A (111) slab of tetragonal TaNi3 (no spin) was studied in DFT-r2SCAN, where its surface energy σ equals 2.84 J/m2.
A (110) slab of Tm4Mn4Sn7 [I4/mmm] was studied in DFT-r2SCAN, where its surface energy σ equals 1.06 J/m2.
A (112) slab of ScPd2Si2 [I4/mmm] was studied in DFT-r2SCAN, where its surface energy σ equals 1.41 J/m2.
Within DFT-r2SCAN, a (10-10) slab of La2Mn3Cu9Sb7 [P-6] is found to have a surface energy σ of 0.66 J/m2.
Within r2SCAN+rVV10, a (100) slab of CuZnTe2 [I-42d] is found to have a surface energy σ of 0.53 J/m2.
Within DFT-r2SCAN, a (131) slab of Ti5Sn [Cmmm] is found to have a surface energy σ of 1.70 J/m2.
A (010) slab of Ho2Th [Immm] was studied in DFT-r2SCAN, where its surface energy σ equals 1.11 J/m2.
A (11-1) slab of Sr3RuO6 [P2_1/c] was studied in DFT-r2SCAN, where its surface energy σ equals 0.86 J/m2.
A (211) slab of chalcopyrite ZnGeSb2 was studied in DFT-r2SCAN, where its surface energy σ equals 0.60 J/m2.
Within DFT-r2SCAN, a (20-21) slab of Zr2RuAl3 [P6_3/mmc] is found to have a surface energy σ of 1.88 J/m2.
Within DFT-r2SCAN, the (111) surface of ZnRh2O4 [Fd-3m] is found to have a surface energy σ of 1.75 J/m2.
A (210) slab of Th2Al2C3 [Pnnm] was studied in DFT-r2SCAN, where its surface energy σ equals 1.49 J/m2.
Within DFT-r2SCAN, a (111) slab of TiMoB [Cmcm] is found to have a surface energy σ of 2.89 J/m2.
Within r2SCAN+rVV10, the (001) surface of Hg2GeSe4 [I-4] is found to have a surface energy σ of 0.38 J/m2.
Within DFT-r2SCAN, a (211) slab of A15 V3Ge [Pm-3n] is found to have a surface energy σ of 2.23 J/m2.
The (310) surface of Fe3Co [P4/mmm] was studied in DFT-r2SCAN, where its surface energy σ equals 2.78 J/m2.